Simulation summary

- methylated amorphous SiO2 (a model of SiOCH), with 2.8 Si-CH3 and 1.4 OH per nm², carrying the product of O-H* + Ru(C6H6)(chd) → O-Ru(C6H6)(chd·H)*, H2 adsorbed, slab cell with a surface area of 1.45 nm²: ωB97M-V//r2SCAN+rVV10 (remark: not checked against measurements; one patch of a glass that a learned potential made; the slab may have a lower form) energy change on adsorption of the intact molecule (negative if bound) -0.09 eV